DFT results

## RuRhPt4Al6 (I4/mmm)
SCAN results
ΔHf: -1.18 eV/atom

## MgCd4TeS4 (Imm2)
r2SCAN meta-GGA results
ΔHf: -0.89 eV/atom

## Ta5Zn (P-62m)
DFT (PBEsol) results
ΔHf: 0.23 eV/atom

## MgCu2SiS3Se (Cm, #8)
DFT-LDA results
ΔHf: -0.75 eV/atom

## TiVP (Pmmn, #59)
MS-B86bl results
remark: doubtful: it includes the strain energy of another functional's geometry
ΔHf: -1.06 eV/atom

## Cu2TiAs2 (P-3m1, #164)
DFT-LDA results
ΔHf: -0.34 eV/atom

## Ag3Te2 (P-3m1, #164)
PBEsol+D3(BJ) results
ΔHf: 0.04 eV/atom

## In2Si2O7 (indium disilicate) (P21/c, #14)
r2SCAN+D3(BJ) results
ΔHf: -2.55 eV/atom

## InSbS3 (Pnma, #62)
r2SCAN meta-GGA results
ΔHf: -0.56 eV/atom

## SrAu4P2 (R-3m)
HSE06 hybrid DFT results
ΔHf: -0.27 eV/atom

## TaRhNi2 (P4/mmm)
HSE06 hybrid DFT results
remark: doubtful: it includes the strain energy of another functional's geometry
ΔHf: -0.48 eV/atom

## Ir3Pd3Ge2Si (P-6)
rev-vdW-DF2 results
remark: doubtful: it includes the strain energy of another functional's geometry
ΔHf: -0.23 eV/atom